DFT results

At the r2SCAN+rVV10 level, a free-standing (001) film of 4 cation layers cut from β (C2/m) Ga2O3 (indexed on a 12.2 × 3.0 × 5.8 Å cell, bare) (remark: not checked against measurements; it may have no barrier to the lower form; only metastable) shows a surface stress f along the 3.04 Å cell axis (f > 0 for tension) of 1.62 N/m, an in-plane surface stress normal to the 3.04 Å lattice vector (positive = tensile) of 1.25 N/m and a magnitude of the shear component of the surface stress along the 3.04 Å axis of 0.26 N/m.